DFT results

Li2NiSi [P42/mmc]
functional: DFT-r2SCAN
magnetic moment per atom: 0.00 μB/atom

Au5Si3 [Pnc2]
functional: DFT-PBEsol
modulus of elasticity in shear: 22 GPa
elastic modulus: 61 GPa

layered LiCrO2 [R-3m]
functional: r²SCAN+U
calculated direct band gap: 3.48 eV

TaCuSi [P-62m]
functional: DFT-r2SCAN
cell volume per atom: 13.9 Å3/atom